Sr-Ca-Ni compound Sr₂Ca₃Ni₂ (C2/m) / r²SCAN / average Ni-site bond length (7 nearest neighbors) 3.024 Å